Relaxed structures from a DFT study of these cases:
- a Si vacancy with added H near the interface of SiO2 on 4H-SiC(11-20)
- a Si vacancy near the interface of SiO2 on 4H-SiC(11-20)

They can include metastable forms and reference structures, such as a clean host or a free molecule. Learned potentials proposed many of the starting structures, and made any amorphous part.

A periodic cell (C80H5O57Si105, charge -1, net moment 2 μB), relaxed in r2SCAN:
247
Lattice="10.6618 0 0 0 10.0772 0 0.455 0.5969 26.1351" pbc="T T T"
C 8.106 2.12 0.518
Si 2.807 0.162 0.619
C 2.828 2.085 0.58
C 6.421 9.525 0.614
Si 8.122 0.217 0.713
Si 4.574 5.195 0.718
C 4.554 7.085 0.653
C 10.053 7.228 0.738
Si 6.347 7.63 0.662
Si 1.023 2.641 0.769
Si 6.332 2.73 0.768
C 0.936 4.537 0.774
C 6.34 4.603 0.811
Si 9.923 5.358 0.783
C 1.088 9.52 0.752
Si 1.178 7.676 0.886
Si 9.023 2.736 2.138
Si 0.129 0.178 2.225
Si 5.451 0.157 2.163
Si 3.7 2.676 2.186
C 3.687 4.56 2.235
C 7.273 7.114 2.217
Si 9.05 7.778 2.235
C 3.677 9.624 2.191
C 9.017 9.665 2.224
C 5.464 2.045 2.254
C 0.123 2.062 2.259
C 9.03 4.627 2.262
Si 1.914 5.169 2.289
Si 7.251 5.23 2.308
Si 3.722 7.72 2.25
C 1.985 7.04 2.367
C 2.796 2.067 3.736
C 8.136 2.095 3.715
C 6.36 9.623 3.721
Si 2.804 0.174 3.75
Si 8.131 0.202 3.76
Si 1.014 2.688 3.798
Si 6.353 2.689 3.785
C 1.02 4.569 3.814
C 6.352 4.58 3.809
Si 4.58 5.206 3.784
Si 9.912 5.22 3.807
C 4.614 7.107 3.771
C 9.918 7.122 3.779
Si 1.039 7.726 3.826
Si 6.382 7.739 3.768
C 1.03 9.616 3.761
Si 0.136 0.176 5.314
Si 5.467 0.174 5.29
C 0.131 2.067 5.324
C 5.466 2.068 5.312
Si 3.687 2.691 5.297
Si 9.018 2.701 5.297
C 3.69 4.581 5.314
C 9.021 4.588 5.324
Si 1.915 5.21 5.344
Si 7.245 5.215 5.34
C 1.925 7.107 5.345
C 7.256 7.112 5.307
Si 3.702 7.731 5.313
Si 9.027 7.741 5.32
C 3.691 9.62 5.289
C 9.016 9.633 5.295
Si 2.8 0.176 6.843
Si 8.131 0.181 6.846
C 2.797 2.07 6.832
C 8.129 2.075 6.835
C 4.588 7.109 6.84
C 9.917 7.114 6.848
C 1.023 9.624 6.849
C 6.354 9.623 6.829
Si 1.018 2.695 6.872
Si 6.351 2.695 6.862
C 1.024 4.583 6.87
C 6.356 4.584 6.865
Si 4.58 5.213 6.861
Si 9.912 5.218 6.865
Si 1.031 7.735 6.875
Si 6.364 7.734 6.851
C 5.459 2.071 8.392
C 10.79 2.075 8.408
Si 3.681 2.694 8.384
Si 9.014 2.703 8.397
C 3.686 4.583 8.386
C 9.028 4.589 8.384
Si 1.912 5.215 8.416
Si 7.252 5.214 8.409
C 1.921 7.112 8.399
C 7.255 7.111 8.379
Si 3.697 7.733 8.384
Si 9.03 7.735 8.398
C 3.686 9.622 8.376
C 9.017 9.624 8.375
Si 5.463 10.254 8.385
Si 10.792 10.258 8.4
C 2.787 2.068 9.908
C 8.118 2.063 9.919
Si 6.349 2.699 9.945
C 6.349 4.586 9.931
Si 4.584 5.212 9.929
C 4.595 7.107 9.899
C 9.928 7.113 9.916
Si 1.032 7.738 9.944
Si 6.373 7.732 9.925
C 1.015 9.631 9.934
C 6.347 9.621 9.916
Si 2.791 10.252 9.925
Si 8.126 10.252 9.923
Si 1.01 2.702 9.968
C 1.03 4.586 9.951
Si 9.921 5.226 9.951
C 8.928 4.519 11.314
Si 3.671 2.695 11.445
C 7.282 7.111 11.445
Si 3.704 7.721 11.433
C 9.004 9.626 11.444
C 5.447 2.073 11.481
C 10.775 2.089 11.522
Si 9.001 2.694 11.49
C 3.702 4.575 11.456
Si 1.918 5.233 11.492
Si 7.25 5.218 11.493
C 1.938 7.118 11.46
Si 9.081 7.705 11.496
C 3.682 9.611 11.455
Si 5.445 10.259 11.46
Si 10.78 10.263 11.49
C 2.744 2.043 12.923
C 4.649 7.043 12.905
C 8.081 2.04 13.008
Si 6.338 2.697 13.043
C 6.366 4.572 13.034
Si 4.598 5.161 13.014
C 9.982 7.196 12.992
Si 1.045 7.73 13.01
Si 6.386 7.737 12.953
C 1.022 9.629 13.017
C 6.302 9.631 12.992
Si 2.772 10.248 12.993
Si 8.082 10.233 12.977
Si 1.005 2.743 13.083
C 1.282 4.58 13.082
Si 3.573 2.613 14.445
Si 3.864 7.692 14.399
Si 8.996 7.71 14.389
Si 8.956 2.747 14.472
Si 7.321 5.269 14.516
C 2.087 7.22 14.546
C 7.265 7.152 14.498
C 3.733 9.538 14.486
C 8.973 9.56 14.472
Si 10.687 10.212 14.497
C 10.719 2.023 14.589
C 5.363 2.053 14.577
C 3.736 4.512 14.61
C 8.944 4.54 14.581
Si 2.003 5.343 14.613
Si 5.462 10.234 14.59
H 8.475 9.957 15.363
H 2.886 2.103 15.648
O 0.961 5.076 15.84
O 4.752 7.295 15.754
O 3.045 9.528 15.813
O 6.21 9.466 15.847
O 5.523 2.731 15.877
O 6.381 5.111 15.883
Si 9.999 5.132 15.862
O 9.661 6.877 15.922
Si 1.809 8.428 15.939
O 0.518 9.409 15.861
O 8.497 2.188 16.006
O 0.375 2.398 16.001
Si 4.992 4.309 15.99
Si 6.306 7.813 15.959
H 10.15 7.431 16.553
Si 9.711 2.712 16.957
O 9.683 4.332 17.273
O 1.576 7.631 17.346
O 4.328 4.604 17.434
O 6.958 7.495 17.431
O 9.729 1.97 18.372
Si 1.729 7.808 18.944
Si 7.172 8.122 18.913
Si 4.545 4.281 18.983
O 8.635 8.849 18.977
O 3.316 8.043 19.164
O 5.872 9.068 19.152
O 4.003 2.815 19.315
O 6.112 4.332 19.36
O 0.643 8.938 19.386
O 3.709 10.428 19.625
O 1.403 6.49 19.838
Si 4.411 9.02 19.836
Si 9.316 2.086 19.918
O 3.746 5.324 19.905
Si 9.838 9.204 20.029
O 7.765 2.453 20.129
O 7.193 7.091 20.156
Si 3.301 1.74 20.256
O 1.709 1.981 20.26
O 9.652 0.642 20.53
Si 6.876 3.693 20.634
O 10.159 3.188 20.746
Si 2.46 5.704 20.794
Si 0.986 2.973 21.311
O 7.74 4.861 21.327
O 1.733 4.401 21.395
O 9.731 8.367 21.399
O 4.583 8.627 21.394
Si 7.171 6.343 21.59
O 5.814 3.233 21.742
O 3.719 1.772 21.815
O 3.009 6.606 22.03
O 5.651 6.347 22.165
Si 4.405 7.36 22.382
Si 5.008 2.205 22.668
O 8.1 6.991 22.746
O 1.018 2.297 22.793
Si 8.987 8.338 22.827
O 5.909 0.919 22.985
O 7.997 9.573 23.129
Si 7.202 0.66 23.923
O 8.085 2.026 23.924
O 4.411 7.899 23.902
O 4.547 2.907 24.035
O 10.047 3.775 24.047
O 10.133 8.271 23.973
Si 0.864 3.135 24.166
O 2.233 4.021 24.335
O 7.598 4.563 24.432
Si 8.649 3.304 24.747
Si 3.646 3.669 25.123
Si 3.967 8.355 25.378
Si 10.305 8.98 25.41
O 6.481 10.472 25.378
O 4.323 5.1 25.527
Si 7.772 5.797 25.504
O 7.452 7.422 25.462
O 0.97 9.959 25.523
O 3.875 9.994 25.476
O 9.15 10.116 25.522
O 0.765 2.455 25.636
H 6.02 2.889 25.737
O 9.382 5.657 25.676
O 2.477 7.748 25.699
H 1.919 5.532 26.04

A periodic cell (C80H5O57Si105, charge -2, net moment 1 μB), relaxed in r2SCAN:
247
Lattice="10.6618 0 0 0 10.0772 0 0.455 0.5969 26.1351" pbc="T T T"
C 8.104 2.115 0.516
Si 2.806 0.155 0.624
C 2.825 2.079 0.581
C 6.42 9.52 0.616
Si 8.121 0.211 0.716
Si 4.572 5.189 0.722
C 4.553 7.079 0.657
C 10.05 7.223 0.735
Si 6.345 7.624 0.665
Si 1.021 2.636 0.773
Si 6.33 2.726 0.77
C 0.934 4.532 0.772
C 6.338 4.598 0.809
Si 9.92 5.353 0.782
C 1.086 9.515 0.753
Si 1.175 7.67 0.89
Si 9.021 2.731 2.142
Si 0.128 0.173 2.23
Si 5.449 0.151 2.168
Si 3.697 2.67 2.191
C 3.685 4.554 2.233
C 7.271 7.109 2.216
Si 9.048 7.772 2.238
C 3.675 9.618 2.191
C 9.015 9.66 2.223
C 5.462 2.039 2.251
C 0.12 2.057 2.258
C 9.028 4.622 2.256
Si 1.911 5.163 2.291
Si 7.249 5.224 2.31
Si 3.72 7.714 2.256
C 1.983 7.034 2.367
C 2.793 2.061 3.734
C 8.133 2.089 3.712
C 6.358 9.617 3.72
Si 2.801 0.169 3.755
Si 8.129 0.197 3.765
Si 1.011 2.682 3.802
Si 6.35 2.684 3.788
C 1.017 4.564 3.811
C 6.349 4.574 3.804
Si 4.577 5.2 3.787
Si 9.909 5.214 3.806
C 4.612 7.101 3.771
C 9.916 7.117 3.776
Si 1.036 7.72 3.831
Si 6.38 7.733 3.772
C 1.028 9.611 3.761
Si 0.133 0.171 5.32
Si 5.465 0.169 5.296
C 0.127 2.061 5.321
C 5.463 2.061 5.309
Si 3.684 2.685 5.301
Si 9.015 2.697 5.3
C 3.687 4.575 5.309
C 9.018 4.583 5.311
Si 1.911 5.204 5.348
Si 7.242 5.207 5.342
C 1.922 7.101 5.344
C 7.253 7.106 5.305
Si 3.7 7.725 5.319
Si 9.025 7.735 5.325
C 3.689 9.614 5.288
C 9.013 9.627 5.294
Si 2.797 0.171 6.848
C 2.793 2.064 6.828
C 8.126 2.068 6.83
C 4.585 7.102 6.839
C 9.915 7.107 6.844
C 1.02 9.618 6.849
C 6.352 9.616 6.829
Si 8.129 0.176 6.853
Si 1.014 2.691 6.877
Si 6.35 2.69 6.865
C 1.02 4.578 6.863
C 6.351 4.578 6.858
Si 4.576 5.205 6.864
Si 9.906 5.208 6.864
Si 1.026 7.728 6.882
Si 6.361 7.727 6.857
C 5.456 2.065 8.387
C 10.788 2.069 8.404
Si 3.679 2.692 8.386
Si 9.01 2.704 8.403
C 3.675 4.578 8.376
C 9.031 4.586 8.363
Si 1.9 5.207 8.425
Si 7.255 5.201 8.412
C 1.915 7.107 8.4
C 7.252 7.103 8.378
Si 3.691 7.726 8.389
Si 9.029 7.725 8.402
C 3.683 9.616 8.374
C 9.015 9.615 8.375
Si 5.46 10.25 8.39
Si 10.788 10.255 8.408
C 2.787 2.063 9.903
C 8.117 2.05 9.916
Si 6.356 2.702 9.943
C 1.024 4.584 9.949
C 6.336 4.584 9.917
Si 4.585 5.2 9.922
C 4.589 7.099 9.896
C 9.921 7.104 9.916
Si 6.365 7.723 9.928
C 1.012 9.627 9.938
C 6.344 9.613 9.916
Si 2.788 10.25 9.929
Si 8.122 10.255 9.926
Si 1.007 2.708 9.971
Si 9.888 5.194 9.988
Si 1.023 7.729 9.951
Si 3.676 2.697 11.44
C 3.707 4.573 11.436
C 8.953 4.556 11.354
C 7.269 7.104 11.443
Si 3.703 7.714 11.434
C 5.452 2.071 11.479
C 10.774 2.099 11.518
Si 9.005 2.77 11.476
Si 1.905 5.209 11.523
Si 7.297 5.19 11.473
C 1.937 7.114 11.462
Si 9.047 7.707 11.468
C 3.684 9.605 11.455
C 9.004 9.624 11.452
Si 5.448 10.259 11.463
Si 10.776 10.279 11.494
C 2.742 2.035 12.913
C 4.647 7.04 12.91
C 8.093 2.053 13.007
Si 6.348 2.702 13.04
C 6.37 4.575 13.028
Si 4.606 5.153 12.992
C 9.956 7.294 13.016
Si 1.069 7.723 13.016
Si 6.393 7.737 12.96
C 1.01 9.632 13.028
C 6.309 9.632 12.995
Si 2.769 10.247 12.991
Si 8.093 10.243 12.992
Si 1.022 2.823 13.051
C 1.225 4.628 13.07
Si 3.579 2.612 14.419
Si 3.854 7.681 14.407
Si 8.964 2.79 14.454
Si 2.028 5.324 14.496
Si 7.307 5.288 14.515
C 7.265 7.172 14.516
Si 9.025 7.703 14.533
C 3.725 9.524 14.482
C 8.991 9.58 14.488
Si 10.701 10.248 14.523
C 5.364 2.047 14.573
C 10.733 2.08 14.575
C 3.751 4.506 14.609
C 8.92 4.569 14.613
C 2.068 7.201 14.562
Si 5.455 10.229 14.583
H 8.492 9.981 15.378
H 2.894 2.106 15.631
O 0.989 4.946 15.84
O 4.74 7.29 15.763
O 3.05 9.498 15.811
O 5.532 2.723 15.875
O 6.371 5.12 15.894
Si 9.894 5.306 15.862
O 9.754 6.935 15.868
Si 1.776 8.424 15.95
O 0.56 9.495 15.894
O 6.192 9.473 15.856
O 8.513 2.226 16.009
O 0.392 2.547 16.009
H 0.959 3.915 15.977
Si 4.996 4.301 15.98
Si 6.291 7.818 15.96
Si 9.67 2.822 16.962
O 9.703 4.436 17.281
O 4.32 4.575 17.435
O 6.925 7.509 17.448
O 1.665 7.625 17.357
O 9.728 2.067 18.368
Si 1.737 7.787 18.945
Si 7.157 8.146 18.913
Si 4.554 4.247 18.975
O 8.608 8.889 18.994
O 3.325 7.989 19.245
O 5.856 9.092 19.177
O 4.08 2.75 19.296
O 6.116 4.341 19.369
O 0.648 8.919 19.382
O 3.633 10.389 19.657
O 1.395 6.467 19.838
Si 9.326 2.112 19.919
O 3.716 5.24 19.92
Si 4.401 9.012 19.866
Si 9.843 9.213 20.009
O 7.77 2.456 20.148
O 1.729 2.055 20.245
O 7.187 7.108 20.157
Si 3.308 1.737 20.251
O 9.698 0.663 20.492
Si 6.881 3.701 20.641
O 10.157 3.204 20.772
Si 2.453 5.699 20.802
Si 0.987 2.996 21.328
O 7.747 4.872 21.323
O 9.732 8.396 21.395
O 4.608 8.648 21.43
O 1.705 4.433 21.458
Si 7.176 6.355 21.584
O 3.726 1.78 21.81
O 5.824 3.244 21.757
O 3.024 6.614 22.019
O 5.659 6.347 22.169
Si 4.416 7.363 22.39
Si 5.011 2.21 22.67
O 8.11 6.998 22.738
O 1.024 2.287 22.796
Si 8.991 8.348 22.82
O 5.909 0.923 22.987
O 7.995 9.577 23.128
Si 7.2 0.661 23.926
O 8.085 2.026 23.923
O 4.415 7.883 23.915
O 4.543 2.905 24.037
O 10.048 3.767 24.047
O 10.135 8.277 23.969
Si 0.866 3.127 24.169
O 2.232 4.016 24.339
O 7.6 4.56 24.43
Si 8.649 3.301 24.752
Si 3.644 3.664 25.13
Si 3.966 8.348 25.387
Si 10.303 8.978 25.412
O 6.479 10.47 25.379
O 4.321 5.096 25.527
Si 7.77 5.793 25.505
O 7.449 7.418 25.461
O 0.968 9.956 25.523
O 3.873 9.988 25.477
O 9.148 10.114 25.521
O 0.764 2.448 25.637
H 6.02 2.888 25.735
O 9.382 5.654 25.67
O 2.474 7.745 25.7
H 1.917 5.526 26.039

A periodic cell (C80H5O57Si105, charge -2, net moment 1 μB), relaxed in r2SCAN:
247
Lattice="10.6618 0 0 0 10.0772 0 0.455 0.5969 26.1351" pbc="T T T"
C 8.103 2.114 0.514
Si 2.805 0.154 0.62
C 2.826 2.079 0.576
C 6.419 9.519 0.615
Si 8.12 0.21 0.714
Si 4.571 5.189 0.72
C 4.552 7.079 0.653
C 10.05 7.222 0.735
Si 6.345 7.623 0.664
Si 1.02 2.635 0.769
Si 6.329 2.724 0.769
C 0.933 4.531 0.77
C 6.337 4.597 0.808
Si 9.919 5.351 0.782
C 1.086 9.514 0.75
Si 1.175 7.669 0.887
Si 9.02 2.73 2.14
Si 5.448 0.15 2.167
Si 0.127 0.171 2.227
Si 3.697 2.669 2.188
C 3.684 4.553 2.232
C 7.27 7.107 2.215
Si 9.047 7.771 2.238
C 3.674 9.617 2.188
C 9.015 9.659 2.222
C 5.461 2.038 2.25
C 0.12 2.056 2.255
C 9.027 4.621 2.255
Si 1.91 5.162 2.29
Si 7.248 5.223 2.309
Si 3.719 7.713 2.253
C 1.983 7.033 2.365
C 2.793 2.06 3.732
C 8.132 2.088 3.71
C 6.357 9.616 3.719
Si 2.801 0.168 3.754
Si 8.129 0.195 3.763
Si 1.01 2.681 3.8
Si 6.35 2.683 3.787
C 1.016 4.563 3.81
C 6.348 4.573 3.804
Si 4.577 5.199 3.787
Si 9.908 5.213 3.805
C 4.612 7.1 3.769
C 9.915 7.116 3.776
Si 1.036 7.719 3.829
Si 6.38 7.732 3.772
C 1.027 9.61 3.758
Si 0.132 0.17 5.318
Si 5.465 0.168 5.295
C 0.127 2.06 5.319
C 5.462 2.06 5.308
Si 3.683 2.685 5.3
Si 9.014 2.696 5.3
C 3.686 4.575 5.309
C 9.017 4.582 5.311
Si 1.91 5.203 5.348
Si 7.242 5.207 5.343
C 1.922 7.1 5.343
C 7.253 7.105 5.305
Si 3.7 7.724 5.318
Si 9.025 7.734 5.326
C 3.688 9.614 5.287
C 9.013 9.626 5.293
Si 2.796 0.17 6.847
C 2.792 2.064 6.828
C 8.125 2.067 6.828
C 4.585 7.102 6.839
C 9.914 7.106 6.846
C 1.02 9.618 6.846
C 6.351 9.615 6.828
Si 8.129 0.174 6.853
Si 1.012 2.69 6.876
Si 6.349 2.689 6.865
C 1.019 4.577 6.863
C 6.351 4.577 6.86
Si 4.577 5.205 6.865
Si 9.904 5.208 6.866
Si 1.026 7.728 6.881
Si 6.362 7.726 6.859
C 5.454 2.065 8.387
C 10.786 2.07 8.404
Si 3.679 2.692 8.386
Si 9.006 2.702 8.404
C 3.675 4.579 8.381
C 9.028 4.585 8.364
Si 1.9 5.208 8.421
Si 7.253 5.202 8.416
C 1.917 7.107 8.398
C 7.252 7.102 8.379
Si 3.692 7.726 8.389
Si 9.03 7.722 8.411
C 3.683 9.616 8.373
C 9.016 9.612 8.373
Si 5.461 10.248 8.39
Si 10.786 10.253 8.405
C 8.112 2.043 9.911
C 2.786 2.065 9.904
Si 6.355 2.7 9.943
C 1.023 4.582 9.947
C 6.335 4.584 9.927
Si 4.584 5.206 9.928
C 4.591 7.102 9.898
C 9.924 7.1 9.924
Si 1.019 7.729 9.948
Si 6.375 7.721 9.934
C 1.012 9.626 9.933
C 6.343 9.611 9.915
Si 8.123 10.249 9.925
Si 2.786 10.25 9.927
Si 1.005 2.703 9.971
Si 9.884 5.192 9.991
Si 3.673 2.699 11.442
C 8.963 4.532 11.354
C 7.286 7.102 11.446
Si 3.698 7.72 11.433
C 9.002 9.622 11.444
C 5.447 2.074 11.478
C 10.771 2.09 11.514
Si 8.999 2.756 11.472
C 3.697 4.578 11.454
Si 1.906 5.233 11.491
Si 7.311 5.188 11.482
C 1.932 7.121 11.463
Si 9.088 7.69 11.518
C 3.681 9.612 11.453
Si 5.446 10.261 11.459
Si 10.773 10.27 11.489
C 2.744 2.052 12.919
C 4.65 7.048 12.902
Si 6.393 7.736 12.945
C 8.086 2.055 13.006
Si 6.346 2.707 13.04
C 6.374 4.578 13.034
Si 4.607 5.165 13.005
C 9.986 7.22 13.025
Si 1.031 7.745 13.015
C 1.025 9.644 13.016
C 6.306 9.634 12.989
Si 2.77 10.258 12.988
Si 8.087 10.25 12.974
Si 0.997 2.751 13.07
C 1.284 4.584 13.088
Si 3.572 2.623 14.436
Si 3.864 7.7 14.392
Si 8.999 7.737 14.394
Si 8.958 2.769 14.471
Si 7.327 5.281 14.519
C 2.09 7.232 14.546
C 7.267 7.166 14.501
C 3.736 9.547 14.478
C 8.963 9.586 14.486
Si 10.682 10.226 14.492
C 10.72 2.037 14.584
C 5.361 2.061 14.571
C 3.733 4.522 14.605
C 8.938 4.553 14.637
Si 1.997 5.354 14.612
Si 5.464 10.243 14.581
H 8.47 10.009 15.365
H 2.89 2.115 15.643
O 4.745 7.31 15.756
O 3.047 9.544 15.808
O 6.203 9.479 15.849
O 5.531 2.746 15.87
O 0.964 5.103 15.852
O 6.369 5.139 15.887
Si 9.998 5.156 15.889
Si 6.302 7.825 15.948
Si 1.812 8.444 15.925
O 0.52 9.425 15.862
O 8.511 2.195 16.017
O 0.391 2.416 15.995
Si 4.991 4.321 15.974
O 9.652 6.899 15.957
H 10.165 7.456 16.564
Si 9.731 2.728 16.952
O 9.722 4.338 17.311
O 1.587 7.655 17.345
O 4.322 4.604 17.429
O 6.943 7.513 17.436
O 9.754 1.967 18.366
Si 1.734 7.815 18.938
Si 7.166 8.139 18.907
Si 4.546 4.272 18.968
O 8.633 8.86 18.981
O 3.325 8.026 19.182
O 5.871 9.092 19.167
O 4.047 2.787 19.299
O 6.108 4.352 19.363
O 0.649 8.944 19.395
O 3.67 10.413 19.643
O 1.399 6.496 19.832
Si 4.409 9.021 19.843
Si 9.323 2.091 19.902
O 3.723 5.284 19.908
Si 9.84 9.213 20.027
O 7.77 2.464 20.105
Si 3.307 1.748 20.248
O 1.72 2.024 20.248
O 7.186 7.107 20.155
O 9.653 0.65 20.531
Si 6.883 3.7 20.622
O 10.153 3.192 20.747
Si 2.449 5.706 20.79
Si 0.98 2.989 21.311
O 7.746 4.87 21.315
O 1.703 4.427 21.419
O 9.73 8.375 21.398
O 4.59 8.633 21.403
Si 7.17 6.349 21.58
O 5.836 3.231 21.742
O 3.726 1.788 21.807
O 3.011 6.611 22.02
O 5.651 6.344 22.16
Si 4.407 7.359 22.381
Si 5.015 2.211 22.664
O 8.098 6.994 22.74
O 1.019 2.297 22.786
Si 8.985 8.34 22.824
O 5.906 0.919 22.986
O 7.992 9.572 23.127
Si 7.199 0.659 23.924
O 8.083 2.024 23.921
O 4.41 7.89 23.903
O 4.55 2.915 24.029
O 10.045 3.768 24.044
O 10.13 8.27 23.971
Si 0.864 3.13 24.163
O 2.233 4.016 24.331
O 7.598 4.559 24.429
Si 8.647 3.299 24.749
Si 3.645 3.665 25.123
Si 3.965 8.348 25.38
Si 10.301 8.975 25.412
O 6.478 10.468 25.377
O 4.32 5.097 25.525
Si 7.769 5.792 25.505
O 7.449 7.416 25.46
O 0.965 9.954 25.52
O 3.872 9.988 25.473
O 9.146 10.112 25.519
O 0.765 2.449 25.631
H 6.019 2.887 25.734
O 9.381 5.653 25.669
O 2.473 7.744 25.696
H 1.917 5.526 26.037

A periodic cell (C80H5O57Si105, charge +3), relaxed in r2SCAN:
247
Lattice="10.6618 0 0 0 10.0772 0 0.455 0.5969 26.1351" pbc="T T T"
C 8.094 2.128 0.509
Si 2.803 0.181 0.605
C 2.792 2.096 0.606
C 4.545 7.084 0.63
Si 6.339 7.627 0.627
C 6.413 9.529 0.585
Si 8.119 0.23 0.69
Si 6.32 2.735 0.743
Si 4.566 5.192 0.686
C 10.042 7.231 0.712
C 1.078 9.529 0.733
Si 0.996 2.642 0.754
C 0.925 4.54 0.769
C 6.331 4.606 0.798
Si 9.915 5.358 0.763
Si 1.163 7.663 0.87
Si 5.451 0.158 2.141
Si 9.01 2.734 2.116
Si 0.117 0.173 2.221
C 5.457 2.045 2.241
Si 3.69 2.678 2.171
C 3.685 4.562 2.223
C 7.271 7.114 2.195
Si 3.725 7.717 2.221
Si 9.043 7.775 2.208
C 3.676 9.621 2.176
C 9.012 9.663 2.212
C 0.108 2.055 2.253
C 9.028 4.626 2.256
Si 1.91 5.167 2.265
Si 7.246 5.228 2.283
C 1.986 7.042 2.355
Si 2.813 0.169 3.731
Si 8.132 0.197 3.742
C 2.802 2.06 3.735
C 8.137 2.089 3.711
Si 6.385 7.732 3.737
C 1.038 9.609 3.746
C 6.363 9.617 3.705
Si 1.023 2.682 3.771
Si 6.355 2.684 3.759
C 1.024 4.562 3.806
C 6.357 4.573 3.798
Si 4.585 5.202 3.758
Si 9.916 5.214 3.788
C 4.618 7.1 3.753
C 9.922 7.115 3.76
Si 1.043 7.718 3.806
Si 0.147 0.163 5.29
Si 5.479 0.163 5.264
C 0.141 2.052 5.31
C 5.48 2.055 5.303
Si 3.703 2.68 5.271
Si 9.029 2.693 5.272
C 3.703 4.568 5.306
C 9.034 4.577 5.33
Si 1.931 5.2 5.316
Si 7.256 5.207 5.313
C 1.937 7.092 5.332
C 7.266 7.101 5.287
Si 3.715 7.719 5.284
Si 9.035 7.73 5.288
C 3.706 9.606 5.276
C 9.028 9.622 5.283
Si 2.823 0.155 6.814
Si 8.148 0.169 6.82
C 2.821 2.05 6.822
C 8.15 2.063 6.832
Si 1.05 2.678 6.825
Si 6.374 2.681 6.832
Si 4.603 5.199 6.832
C 4.604 7.091 6.825
C 9.932 7.1 6.831
Si 1.047 7.715 6.845
Si 6.377 7.722 6.814
C 1.045 9.601 6.83
C 6.374 9.609 6.814
C 1.044 4.563 6.863
C 6.377 4.569 6.857
Si 9.932 5.205 6.854
Si 3.719 2.667 8.349
Si 3.719 7.71 8.35
Si 9.043 7.726 8.347
C 0.154 2.037 8.368
C 5.495 2.052 8.383
Si 9.046 2.683 8.369
C 3.719 4.555 8.388
C 9.051 4.571 8.422
Si 1.949 5.196 8.378
Si 7.275 5.203 8.373
C 1.945 7.083 8.389
C 7.271 7.095 8.361
C 3.715 9.596 8.361
C 9.038 9.614 8.368
Si 0.158 10.221 8.362
Si 5.49 10.235 8.352
C 2.831 2.034 9.888
C 8.169 2.08 9.935
Si 1.061 2.662 9.865
Si 6.387 2.669 9.918
C 1.047 4.539 9.929
C 6.403 4.559 9.928
Si 4.613 5.189 9.91
Si 9.953 5.23 9.937
C 4.609 7.076 9.887
C 9.951 7.102 9.882
Si 1.061 7.692 9.914
Si 6.381 7.724 9.878
C 1.053 9.585 9.916
C 6.379 9.61 9.901
Si 2.828 10.214 9.892
Si 8.159 10.241 9.905
C 10.8 2.055 11.409
Si 3.746 2.636 11.405
Si 7.245 5.228 11.45
C 7.289 7.101 11.413
Si 3.73 7.668 11.417
Si 9.061 7.707 11.389
C 3.709 9.563 11.442
C 9.045 9.593 11.45
Si 5.484 10.226 11.435
Si 10.819 10.208 11.443
C 5.509 2.04 11.471
Si 9.04 2.707 11.484
C 3.745 4.518 11.476
Si 1.96 5.078 11.463
C 1.94 6.996 11.483
C 9.132 4.68 11.613
Si 1.143 2.755 12.845
C 2.814 2 12.884
C 9.522 5.377 12.888
C 9.883 6.872 12.927
C 4.69 7.023 12.892
Si 6.425 7.747 12.932
C 8.141 2.054 13.006
Si 6.373 2.671 13.036
C 6.412 4.563 13.002
Si 4.639 5.154 13.003
Si 1.078 7.614 13.006
C 1.023 9.522 12.986
C 6.355 9.626 12.976
Si 2.795 10.178 12.966
Si 8.136 10.231 12.976
C 10.786 2.051 14.186
C 9.175 4.728 14.19
Si 9.132 2.809 14.379
Si 7.316 5.327 14.436
Si 3.928 7.699 14.383
C 9.071 9.561 14.432
Si 3.587 2.558 14.45
C 7.304 7.169 14.492
Si 9.065 7.704 14.474
C 3.762 9.522 14.472
Si 10.778 10.256 14.466
C 5.388 2.022 14.566
C 3.832 4.474 14.65
C 2.136 7.197 14.576
Si 5.498 10.207 14.563
Si 2.324 5.449 14.989
H 8.575 9.869 15.363
H 2.843 2.076 15.632
O 0.988 4.851 15.6
Si 10.082 5.378 15.725
O 9.889 6.99 15.732
O 4.806 7.235 15.71
O 6.599 4.915 15.829
O 3.151 9.466 15.82
O 6.239 9.457 15.822
O 0.655 9.555 15.841
O 8.619 2.518 15.898
O 5.558 2.611 15.896
Si 6.334 7.815 15.977
Si 1.834 8.461 15.996
Si 5.159 4.202 16.057
O 9.542 4.657 17.04
O 10.889 2.326 17.195
Si 9.431 3.03 17.233
O 1.676 7.564 17.311
O 6.962 7.416 17.399
O 4.549 4.593 17.47
H 0.679 2.064 18.005
O 8.629 2.742 18.565
Si 1.759 7.768 18.937
Si 7.183 8.043 18.902
O 8.634 8.76 18.898
Si 4.608 4.219 19.058
O 3.333 8.051 19.138
O 5.891 8.997 19.121
O 3.826 2.846 19.25
O 0.653 8.895 19.279
O 6.142 4.056 19.503
O 3.776 10.448 19.54
O 1.457 6.44 19.806
Si 4.43 9.02 19.816
O 9.708 0.786 19.921
O 3.846 5.357 19.884
Si 9.845 9.271 19.861
Si 9.042 2.225 20.044
O 7.209 6.968 20.09
Si 3.248 1.703 20.213
O 1.639 1.892 20.213
O 10.134 3.206 20.719
Si 2.525 5.665 20.773
O 7.653 2.274 20.852
Si 6.77 3.626 20.943
Si 0.964 2.94 21.264
O 1.802 4.324 21.291
O 4.558 8.655 21.378
O 9.741 8.711 21.359
O 7.692 4.831 21.452
Si 7.206 6.356 21.591
O 3.658 1.72 21.768
O 5.571 3.4 21.973
O 3.047 6.569 22.014
O 5.709 6.437 22.197
Si 4.412 7.384 22.371
O 8.232 7.052 22.619
Si 4.866 2.166 22.725
O 0.998 2.308 22.764
Si 9.015 8.449 22.768
O 5.855 0.931 22.961
O 7.953 9.594 23.143
Si 7.144 0.686 23.897
O 8.037 2.039 23.931
O 4.386 7.927 23.886
O 10.16 8.339 23.918
O 10.019 3.775 24.023
O 4.368 2.706 24.143
Si 0.838 3.145 24.14
O 2.186 4.058 24.337
O 7.576 4.577 24.418
Si 8.625 3.316 24.721
Si 3.579 3.665 25.139
O 7.45 7.426 25.434
Si 3.951 8.367 25.357
Si 10.299 8.986 25.378
O 6.456 10.479 25.371
O 4.319 5.075 25.507
Si 7.764 5.803 25.484
O 0.975 9.975 25.537
O 3.858 10.004 25.473
O 9.169 10.137 25.515
O 0.746 2.461 25.617
H 6.003 2.889 25.716
O 9.373 5.652 25.666
O 2.462 7.755 25.689
H 1.902 5.529 26.028
